Simulation summary

formula & space group & system & theory & calculated band gap [eV] \\
\hline
AlBAs$_{2}$ & P-4m2 & (001) plane strained biaxially by -1% & PBE+D3(BJ) & 0.65 \\